Simulation summary

Pd$_6$Ag$_2$P in Fm-3m, No. 225 by r²SCAN -> average atomic basin volume of palladium from Bader analysis 16.6 Å3, average atomic basin volume of silver from Bader analysis 17.0 Å3, average atomic basin volume of phosphorus from Bader analysis 10.2 Å3